First-principles data

At the harmonic transition-state theory on rev-vdW-DF2 level, scission of surface-bound Mo(CO)6 into surface-bound Mo(CO)5 and CO on Mo(110) predosed with O to 11.4 atoms/nm² (simulation cell of 1.75 nm² in the surface plane) (remark: this method missed its lab check on clean surfaces' barriers; the layer rearranges into a higher form than its reference, and a lower one may exist; the layer has a lower arrangement that the search missed; may be too fast, as any rise to the separated fragments isn't counted) shows a log10 of the forward rate constant in s⁻¹ (200 °C) of 6.6, a log10 of the forward rate constant in s⁻¹ (300 °C) of 7.7 and a log10 of the forward rate constant in s⁻¹ (400 °C) of 8.4. At the LC-ωPBE-D3(BJ)/SMD//B3LYP-D4 level, the acid hydrolysis of the Si–F bond in Si(SiH3)3–F (a cluster model of halogen-etched silicon) by H3O⁺ in aqueous solution (no further explicit waters, etchant at 1 mol/L, direct path with no adduct) (remark: this method missed its lab check; with so few waters the separated reactants lie too high, so the etchant seems too reactive) shows a Gibbs energy of the reactant complex relative to the separated reactants (25 °C) of 20.5 kJ/mol, a Gibbs energy of the transition state relative to the separated reactants (Si-O forms, Si-F breaks and H transfer, 25 °C) of 188.3 kJ/mol and a Gibbs energy of the product complex relative to the separated reactants (25 °C) of 67.3 kJ/mol. At the r2SCAN+rVV10 + spin-orbit coupling level, N on B's site in free-standing monolayer h-BN (remark: the conduction band edge is a weakly bound state; such values missed their lab check) shows a transition level below conduction band (+1/0) of 4.43 eV and a transition level below conduction band (0/-1) of 0.20 eV. At the LAK on r2SCAN geometries level, an O atom (bonded to 1 In and 2 Ga; 2.86 Å from the defect) at an O vacancy holding one H (charge -1; as H on metal; the missing O was bonded to 1 In and 2 Ga; nearest metals Ga at 1.5 Å, Zn at 1.6 Å, Zn at 2.3 Å, Ga at 2.5 Å and Ga at 3.0 Å) in InGaZnO4 in the amorphous phase (remark: such values missed their lab check; a learned potential made the glass; metals trap two of the electrons, and in HSE06 such forms are almost never as stable as charge +1) shows a quadrupole coupling C_Q of ¹⁷O of 5.81 MHz. At the r2SCAN-D4//ωB97X-D3(BJ) level, gaseous La(iPrCp)2⁻ (singlet, anion of: bis(isopropylcyclopentadienyl)lanthanum) (remark: a ground state's spin is unsure) shows an electronic energy of the triplet relative to the singlet of 0.01 eV. At the HISS level, near-interface oxygen vacancy in a-HfO2/a-InGaZnO4 (z = 6.3 Å into a-InGaZnO4 (z = 0 at interface 1), bonding neighbors: 2 Ga, 1 In, EF = 0 at the a-InGaZnO4 VBM, O2 molecules as chemical potential reference) (remark: one site in one model; a nearby site is lower; a lower state of another sort isn't counted; not converged with the cell's size; a lower structure may be missing; not checked against measurements) shows a formation energy (charge +2) of -2.01 eV. According to HSE06 on r2SCAN geometries, an O atom (neighbours Ga at 1.91 Å (which has 4 O), Ga at 1.95 Å (4 O), Zn at 2.01 Å (4 O), In at 2.29 Å (5 O); 2.62 Å from the defect) at an O vacancy (charge 0; the missing O was bonded to 2 In, 1 Ga and 1 Zn; nearest metals In at 1.4 Å, Ga at 1.6 Å, In at 2.5 Å, Zn at 2.6 Å and Ga at 3.7 Å) in amorphous In-Ga-Zn oxide (In:Ga:Zn = 1:3:2) (remark: such values missed their lab check; a learned potential made the glass) has a quadrupole coupling C_Q of ¹⁷O of -1.67 MHz and a field-gradient asymmetry η of 0.81. According to r2SCAN+rVV10 on rev-vdW-DF2 geometries, an ordered monolayer of the alkyne C10H18 (R-C≡CH → RCC* + ½ H2, R = octyl) on pristine (111) facet of Cu (packing density 5.21 molecules/nm², 2 per supercell) (remark: not checked against measurements) has a reaction energy per molecule (from the uncoated surface and the gas, negative if favourable) of -1.56 eV and a work function of the uncoated surface of 4.95 eV.